DFT results

Within HSE06@PBE, AsGa4P2Sb (space group I-4) is found to have a calculated maximum gap around the Fermi energy of 1.436 eV and a calculated ε(lowest unoccupied) − ε(highest occupied) of 1.436 eV. Lu incorporated on the Zr sublattice in Se2Zr (space group P-3m1) (25% Lu doping, +0.75% biaxial strain in the (0001) plane) was studied in DFT-r2SCAN, where its calculated maximum gap around the Fermi energy equals 0.435 eV and its calculated ε(lowest unoccupied) − ε(highest occupied) equals 0.000 eV. When undoped Se2Zr (C6 (CdI2 type), P-3m1) is measured, the optical gap is 1.2 eV (298 K). Zn incorporated on the Al sublattice (site 1 of 2) in AlAs3GaIn (space group Pm) (substitution level 1/4) was studied in AM05, where its calculated maximum gap around the Fermi energy equals 0.396 eV and its calculated ε(lowest unoccupied) − ε(highest occupied) equals 0.000 eV. A neutral Al-on-Sc antisite (site 2 of 2) in AlN3ScY (space group C2/m) (calculated in a cell of 36 atoms) was studied in DFT-PBE, where its calculated maximum gap around the Fermi energy equals 0.571 eV and its calculated ε(lowest unoccupied) − ε(highest occupied) equals 0.571 eV. Within DFT-HSE06, a neutral Se monovacancy (next to 1 Cd and 3 Hg) in CdHgSe2 (space group P3m1) (calculated in a cell of 36 atoms) is found to have a calculated maximum gap around the Fermi energy of 1.320 eV and a calculated ε(lowest unoccupied) − ε(highest occupied) of 1.320 eV. Pb incorporated on the In sublattice (site 4 of 4) in In4SSe3 (space group P3m1) (25% Pb doping, +1% biaxial strain in the (0001) plane) was studied in DFT-HSE06, where its calculated maximum gap around the Fermi energy equals 0.816 eV and its calculated ε(lowest unoccupied) − ε(highest occupied) equals 0.000 eV. O substituting for N (site 2 of 2) in β-Si3N4 (space group P63/m) (1 in 16) was studied in DFT-PBEsol, where its calculated maximum gap around the Fermi energy equals 4.096 eV and its calculated ε(lowest unoccupied) − ε(highest occupied) equals 0.000 eV. In the lab, undoped Si3N4 (amorphous) shows a band gap of 5.0 eV (approximate value). A neutral Hg vacancy in Cs2PdHgI6 (space group I4/mmm) (40-atom cell) was studied in DFT (LDA), where its calculated maximum gap around the Fermi energy equals 0.296 eV and its calculated ε(lowest unoccupied) − ε(highest occupied) equals 0.296 eV. rhombohedral BiAlO3 (space group R3c) was studied in PBE0@PBE, where its calculated maximum gap around the Fermi energy equals 4.715 eV and its calculated ε(lowest unoccupied) − ε(highest occupied) equals 4.715 eV. Within DFT-PBE, O8SiTi3 (space group P-4m2) is found to have a calculated maximum gap around the Fermi energy of 3.280 eV and a calculated ε(lowest unoccupied) − ε(highest occupied) of 3.280 eV. Within DFT-PBEsol, a neutral O monovacancy (site 11 of 11) in O5Ta2 (space group Cm) (calculated in a cell of 42 atoms) is found to have a calculated maximum gap around the Fermi energy of 1.671 eV and a calculated ε(lowest unoccupied) − ε(highest occupied) of 1.262 eV. Experimentally, undoped O5Ta2 (phase not stated) has a band gap of 4.0 eV. P incorporated on the C sublattice in 3C-CSi (substitution level 1/16) was studied in DFT-HSE06, where its calculated maximum gap around the Fermi energy equals 1.468 eV and its calculated ε(lowest unoccupied) − ε(highest occupied) equals 0.000 eV. When undoped CSi (3C, F-43m) is measured, the band gap is 2.36 eV (298 K).